{"compound": "Sn2PbSiO8", "space_group": "Imm2", "method": "r2SCAN", "mean atomic volume [Å³/atom]": 11.4}